Nb8W (I4/mmm), (110) surface, 20.8 Å film; r²SCAN; work function Φ: 4.59 eV